Task: estimate the HSE06 result for interstitial H near the Al2O3/As-terminated GaAs(001) interface (1.0 Å into the GaAs from interface 2, the lower As-terminated (001) face of GaAs against Al2O3, bonded to 1 As at charge +1, bonded to 1 As at charge -1) (remark: one site in one model; this method missed its lab check).
Answer: defect transition level (+1/-1) above EV of GaAs 1.00 eV, (+1/-1) charge transition level below the CBM of GaAs 0.25 eV, +1/-1 CTL referenced to the VBM of amorphous Al2O3 4.65 eV and (+1/-1) charge transition level below the CBM of amorphous Al2O3 0.79 eV

Q: What does r²SCAN give for an interfacial As dangling bond backed by three Ga, with Cl added, in HfO2/GaAs(110) (1.1 Å into the GaAs from interface 2, the lower (110) face of GaAs against HfO2) (remark: one site in one model; a lower structure may be missing; the passivant doesn't stay bonded at the defect; the defect moves or rebonds away from this site; its depth differs with its charge; the same calculation in HSE06 missed its lab check)?
A: The defect transition level (-1/-2) above EV of GaAs is 0.23 eV.

Q: What does r²SCAN give for an As vacancy near the interface of Al0.25Ga0.75As strained in-plane to the GaAs(001) lattice (2.1 Å into the Al0.25Ga0.75As from interface 1, at a site bonded to 1 Al + 3 Ga) (remark: one site in one model; one charge is only metastable; the same calculation in HSE06 missed its lab check)?
A: The defect transition level (+3/+2) above EV of GaAs is -0.22 eV, the defect transition level (+3/+1) above EV of GaAs is -0.33 eV and the defect transition level (+2/+1) above EV of GaAs is -0.45 eV.